| formula | space group | system | functional | remark | result |
|---|---|---|---|---|---|
| bare AlN(10-10) | - | surface Al atom (bonded to 3 N, and to Cl of the adsorbate; level with the adsorbate-free surface's top heavy atom; one of 2 alike) beside reacted Si2Cl6 (split into Cl4Si2 (on Al and N) and 2 × Cl (on Al)), coverage 1.08 per nm² | HSE06 ΔSCF on r2SCAN+rVV10 geometries | its lab check passed, but had no case like this; other products may be lower | binding energy offset of the aluminum 2p3/2 photoemission peak from the substrate's own peak 1.80 eV |
| HCHO* → CH₂* + O* on Ru(0001) at a p-cymene precoverage of 0.6 nm⁻² | - | 1.59 nm² cell, cymene: p-cymene | optB88-vdW//rev-vdW-DF2 | the same calculation in rev-vdW-DF2 missed its lab check on clean surfaces' barriers; the clean surface's cell may differ in width | transition-state destabilization relative to the clean surface, both energies referenced to the gas (positive = less stable) 0.02 eV |
| a-InZnO (In:Zn = 1:5) | - | O atom (bonded to 4 Zn; 3.28 Å from the defect) at interstitial H (charge -1; as H on metal; nearest metals Zn at 1.7 Å, In at 1.9 Å, Zn at 2.7 Å, Zn at 2.8 Å and Zn at 3.0 Å) | DFT (r2SCAN) | such values missed their lab check; a learned potential made the glass; usually not the lowest form at this charge; includes a lasting rearrangement of the glass | C_Q(¹⁷O) -2.23 MHz; electric-field-gradient (EFG) asymmetry η 0.57 |
| the first transition state in the aqueous cleavage of the Si-N bond of Si(NHSiH3)(NH2)2-NHSiH3 (a cluster model of silicon nitride) by two HF | - | 3 further explicit waters, etchant at 1 mol/L, its parts already together, associative path; at this point: Si-F forms and H transfer | ωB97M-V/SMD//B3LYP-D4 | - | bond order (Wiberg) of the Si–N linkage to the departing fragment 0.82; intrinsic atomic orbital (IAO) charge on the Si center 1.76 e; IAO-derived partial atomic charge on the N being displaced -1.18 e; Si-F WBO (bond being formed) 0.09 |
| hydroxylated α-cristobalite SiO₂(101) (single silanols, 4.9 OH/nm²) | - | band of the O-H stretch of hydrogen-bonded OH bonded to Si (one mode per cell) at the reacting site after the step O-Hf(OMe)3* → O-HfH(OMe)2* + H2C=O (earlier: Hf(OMe)4 monomer binds at O-H and loses OMe as MeOH), cell covering 1.6 square nanometres | rev-vdW-DF2 | the product may have lower forms | average interatomic distance in the bonds that stretch 1.000 Å |
| HfO2 | - | recoiling O atom, monoclinic baddeleyite structure, axes a < b < c, β = 99°, bonded to 3 Hf, 192-atom cell at 0 K, kicked along [0.56 1 0.7], 55° from pointing at a bonded neighbour, on a line that passes 0.8 Å from the O atom 2.7 Å ahead, one trajectory after a recoil of 35.7 eV | r2SCAN molecular dynamics | - | PKA displacement magnitude Δr(t = 2.71 fs) 0.56 Å; PKA displacement magnitude Δr(t = 3.8 fs) 0.78 Å; PKA displacement magnitude Δr(t = 5.48 fs) 1.10 Å; PKA displacement magnitude Δr(t = 8.44 fs) 1.62 Å; PKA displacement magnitude Δr(t = 12.36 fs) 2.25 Å; PKA displacement magnitude Δr(t = 18.39 fs) 2.99 Å |
| a-GaZnO (Ga:Zn = 2:1) | - | Ga atom (bonded to 4 O at 1.81 to 1.87 Å) (the 2nd highest in coupling of 3 such), undefected host, quenched structure no. 5 | LAK on r2SCAN geometries | such values missed their lab check; a learned potential made the glass | quadrupole interaction constant C_Q of the ⁷¹Ga nucleus 14.7 MHz |
| 1L AgSbP₂Se₆ (CuInP₂S₆ prototype) | - | relaxed from a polar start, dipole pointing down | DFT-PBEsol | not checked against measurements | a-axis lattice constant 6.542 Å; vertical centre-to-centre distance between the highest and lowest atoms 3.49 Å; out-of-plane dipole moment per unit area P_2D (positive upward) 2.21 pC/m; electrostatic potential jump across the slab, top minus bottom vacuum 0.250 V |
| beta-Ga₂O₃ | C2/m | Cl on the O site neighboring Li on the Ga site, charge 0, spin 1/2, on the Ga site with 4 O at a mean 1.84 Å and the O site with 3 Ga at a mean 1.91 Å, about C1 symmetry, nucleus: Ga with 4 O at 1.82 to 1.89 Å, 1.89 Å from the atom with the most spin | DD-PBE0 on HSE06 geometries | - | nuclear quadrupole coupling constant (NQCC) of gallium-69 -24.6 MHz; site spin magnetisation (Voronoi-cell integration) -0.006 electrons |
| chlorine-doped P6₃mc GaN with 1.39% substitution on the nitrogen sublattice (6.1×10²⁰ dopant atoms/cm³) | - | neutral dopants in a periodic supercell, undoped r2SCAN lattice parameters, without SOC | TASK on r2SCAN geometries | the same calculation in HSE06 missed its lab check | m_opt,∥c (undoped host, RBA, matched electron concentration) 0.409 m0; m*_opt ⊥ c (undoped host, rigid bands, same n) 0.465 m0 |
| a-InZnO (In:Zn = 5:1) | - | In atom (bonded to 5 O and 1 H; to 5 O without the defect; 2.40 Å from the defect) at an O vacancy holding one H (charge +1; as H on metal; the missing O was bonded to 4 In; nearest metals In at 2.1 Å, In at 2.2 Å, In at 2.2 Å, In at 2.4 Å and In at 3.8 Å) | HSE06 on r2SCAN geometries | such values missed their lab check, which had only other elements; a learned potential made the glass; includes a lasting rearrangement of the glass | indium-115 quadrupolar coupling C_Q 390 MHz |
| silicon-rich a-SiN:H ([H] = 13 at.%, cell composition Si₅₂N₅₆H₁₆) | - | reaction Si-N + HBr → Si-Br + H-N of one molecule with one Si-N bond, at one 1.82 Å bond picked as typical, with the attacked Si bonded to 3 N and 1 Si, and the leaving N to 3 Si at angles of 104° and 113° to the bond | PBE0-D3(BJ) on r2SCAN+rVV10 geometries | the glass is a bond-switching model; the molecule falls apart with no barrier; the attacked bond doesn't fully break | computed cell bandgap at the Γ point after the reaction 4.03 eV |
| 4H-SiC | P6₃mc | Sc on the Si site neighboring O at an interstitial site, 4H polytype, quasi-cubic silicon site, 0 charge state, spin-1/2, approximately Cs symmetry | DD-PBE0 on HSE06 geometries | - | integrated spin density summed over all C sites 0.79 electrons; integrated spin density summed over all O sites 0.08 electrons; integrated spin density summed over all Sc sites 0.07 electrons; integrated spin density summed over all Si sites 0.06 electrons |
| clean Ta(110) surface | - | C atom (bonded to 3 H and C) of intact adsorbed EtOH, adsorbed at a surface density of 0.81 × 10¹⁴ per cm² | RPBE ΔSCF on r2SCAN+rVV10 geometries | at best metastable, as a reacted form is lower | C 1s binding energy (referenced to the Fermi level, calibrated to one measured line) 285.56 eV |
| beta-Si₃N₄ | - | Ge on the Si site neighboring O on the N site, most stable geometry for each charge state | DD-r2SCAN | not checked against measurements | (+/-) defect level above the top of the valence band 3.58 eV; rate of change with pressure of E_T − E_V for the (+1/-1) level 4 meV/GPa; pressure derivative of the (+1/-1) level depth below the conduction-band minimum 10 meV/GPa |
| O₂ on the bare ZrN(100) surface | - | molecular adsorption, coverage 0.73 nm⁻² | vdW-DF2 | the same calculation in r2SCAN+rVV10 missed its lab check | adsorption energy E_ads (negative = exothermic) -4.27 eV |
| clean Cu₂O(111) | - | Zn atom (in C2H5Zn; bonded to C, and to 2 O and Cu of the surface) of reacted ZnEt2 (split into C2H5Zn (on Cu and O) and C2H5O (with O from the slab, with no bond to the surface)), adsorbed at a surface density of 0.81 × 10¹⁴ per cm² | r2SCAN ΔSCF on r2SCAN+rVV10 geometries | not checked against measurements; another termination may be more stable; the surface is metastable, as it has a lower form; includes a rearrangement of the slab; other products may be lower | Zn 2p3/2 BE shift referenced to Zn bonded to 2 C in the free diethylzinc molecule -1.43 eV; initial-state part of the Zn 2p3/2 shift (relative to Zn bonded to 2 C in gaseous ZnEt2) 0.29 eV; final-state (screening) part of the Zn 2p3/2 shift (relative to Zn bonded to 2 C in gaseous ZnEt2) -1.72 eV |
| Si–N acid hydrolysis with H₃O⁺(aq) at SiF₂-NH in cyclo-SiF₂NH(SiH₂NH) (Si3N4 cluster model) | - | direct reaction in 1 M etchant without forming an adduct, 3 extra explicit solvent waters | LC-ωPBE-D3(BJ)/SMD//B3LYP-D4 | this method missed its lab check; the change with temperature is unreliable; rough, as its top isn't a saddle; ωB97M-V's Si-N barriers are far below those from measured etch rates | per-bond log10 TST rate (rate in s⁻¹) for 1 M etchant at T = 80 °C 5.1; per-bond log10 TST rate (rate in s⁻¹) for 1 M etchant at T = 160 °C 5.0 |
| bare NiSi(010), in the setting Pnma, whose b is the shortest axis | - | W atom (in Cl4W; bonded to 4 Cl, and to Si and Ni of the surface) of reacted WCl5 (split into Cl4W (on Ni and Si) and Cl (on Si)), coverage 0.89 per nm² | r2SCAN on r2SCAN+rVV10 geometries | the thin slab distorts; the surface is metastable, as it has a lower form; other products may be lower | atoms-in-molecules (AIM) charge on W in the ground state 1.37 e; final-state Bader charge of W, including the core-hole charge 0.92 e; W atomic spin moment (ground state) 1.43 Bohr magnetons; local spin moment of W in the presence of the core hole 1.24 Bohr magnetons; Bader electrons gained by the adsorbate upon core-hole creation (overestimates the charge transfer) 1.24 |
| initially bare diamond(100), with symmetric dimers (2×1), after adsorbing 7.9 HCl per nm² | - | simulation cell with a 1.01 nm² cross-section parallel to the surface | HSE06//r2SCAN+rVV10 | r2SCAN+rVV10 missed its lab check on level shifts; r2SCAN+rVV10's magnetism here may be an artefact | energy of the highest occupied electronic state in the slab's upper half, with the vacuum level at zero -7.08 eV; lowest empty level of the top half of the slab, measured from vacuum -1.22 eV |
| zinc-blende InP | F-43m | Be on In's site next to Mg on In's site, charge 0, Cs symmetry, local vibrational mode: the 7th highest of 11 found about its light atoms, in a phonon gap | DFT (r2SCAN) | its lab check passed, but had no case like this; the defect has a further local mode, which wasn't calculated; further local modes may be missing | harmonic vibrational wavenumber 243 1/cm |
| non-crystalline Hf₂Si₂O₅N₂ | - | reaction Si-N + HBr → Si-Br + H-N of one molecule with one Si-N bond, at one 1.75 Å bond picked for a low transition state and as typical, with the attacked Si bonded to 2 O and 2 N, and the leaving N to 3 Si at angles of 110° and 120° to the bond | r2SCAN on r2SCAN+rVV10 geometries | not checked against measurements; a learned potential made the glass; other bonds change too; the search is unsure in glasses with a metal | ΔE(free molecule + empty glass → pre-reaction complex) 1.81 eV |
| Pca2₁ ZrO₂ with 6.25% Ho on cation sites, compensated by vacancies on 1.56% of O sites | - | zero external stress, single Zr₃₀Ho₂O₆₃ SQS cell, lowest-lying free (unconstrained) switching path found, 32-f.u. cell | r2SCAN+rVV10 | 4f levels left out | volume per cation at the transition state 34.22 Å³; computed band-gap energy (at the transition state) 4.1 eV |
| Si₂H₆ adsorbed on Si-terminated IrSi(011) (axes b < a < c) with 8.9 Cl per nm² adsorbed beforehand | - | 1.57 nm² of surface per periodic cell | RPBE//rev-vdW-DF2 | the same calculation in rev-vdW-DF2 missed its lab check on clean surfaces; an adsorbed state may be short-lived; it may split as it lands; it binds differently on the clean surface | change in E_ads with respect to the pristine surface (positive = less strongly bound) -0.13 eV |
| Ti-for-Al substitution at the Σ3 (112)[11̄0] STGB of L1₂-ordered Al₃Sc | - | segregant areal density 1.22 nm^-2 | DFT (r2SCAN) | - | minimum Ti-Al internuclear distance 2.80 Å; minimum Ti-Sc internuclear distance 2.97 Å; Bader-analysis charge state of the titanium solute (negative = electrons gained) 0.75 e; additional expansion perpendicular to the boundary plane vs. the clean boundary -0.02 Å |
| a-GaZnO (Ga:Zn = 1:2) | - | Ga atom (bonded to 4 O; 3.46 Å from the defect) at an O vacancy (charge 0; the missing O was bonded to 1 Ga and 2 Zn; nearest metals Ga at 1.5 Å, Zn at 1.5 Å, Zn at 1.9 Å, Ga at 3.0 Å and Zn at 3.3 Å) | DFT (r2SCAN) | not checked against measurements; a learned potential made the glass; with the core hole its sign may differ | Ga 1s XPS binding energy shift (initial-state approximation) referenced to the mean of all Ga sites in the defect-free film 0.35 eV; initial-state Ga 1s core-level binding energy shift relative to the same atom in the defect-free structure 0.00 eV |
| second transition state in the aqueous cleavage of the Ti-N bond of TiF3-NHTi(OH)3 (a cluster model of the oxidised surface of a nitride of Ti) by H2O2 (keeping its O-O bond) | - | 3 further explicit waters, etchant at 1 mol/L, a path on which the metal first binds the new group; at this point: H transfer | B3LYP-D4/C-PCM | - | distance between the central Ti and the leaving N 2.191 Å; magnitude of the imaginary wavenumber 400 1/cm |
| the gas-phase addition WOCl4 + HCOOH → W(HCOO)(OH)Cl4 | - | - | transition-state theory with Eckart tunneling on PW6B95-D3(BJ)//ωB97X-D3(BJ) | not checked against measurements; may be far slower at low pressure | log10 of the high-pressure-limit rate constant (cm³ molecule⁻¹ s⁻¹) at 100 °C -20.9; log10 of the high-pressure-limit rate constant (cm³ molecule⁻¹ s⁻¹) at 200 °C -19.4; log10 of the high-pressure-limit rate constant (cm³ molecule⁻¹ s⁻¹) at 300 °C -18.5; log10 of the high-pressure-limit rate constant (cm³ molecule⁻¹ s⁻¹) at 400 °C -17.7 |
| added Rh atom in a-TeO₂ | - | charge state -1, E_F at midgap, averaged over the lowest-energy site of each cell | DD-PBE0 on r2SCAN geometries | not checked against measurements; a learned potential made the glass | solution energy referenced to the isolated Rh atom -3.44 eV |
| Ga on Hf's site near the interface of amorphous HfO2 on amorphous InGaZn4O7 | - | 6.0 Å into the amorphous HfO2 from interface 2, at a site bonded to 6 O | TASK | one site in one model; a metastable level in HSE06; the glass itself may hold the carrier; a charge may be bound only by the small cell; the same calculation in HSE06 missed its lab check | defect level (0/-1) above E_V of a-InGaZn₄O₇ 0.29 eV |
| wurtzite AlN with B on 4.17% of the cation sites and Y on 4.17% of the cation sites | - | stress-free, one quasi-random Al44B2Y2N48 cell, uniform polarization reversal through the layered hexagonal structure | r2SCAN+rVV10 | - | switched charge density along c divided by two (P_s) 134.2 μC/cm2; mean anion displacement relative to the cations 1.175 Å; effective charge per anion over the polarisation reversal path -2.97 e |
| H interstitial in amorphous Sn-Zn-O (Sn:Zn = 2:1) | - | - | hybrid DFT (HSE06) | a learned potential made the glass; not checked against measurements; some of its traps are shallow in r2SCAN, and may ionise in a larger cell | between-site standard deviation of E_OH − E_hydride (charge state -1, OH adjacent to two trapped electrons) 0.60 eV |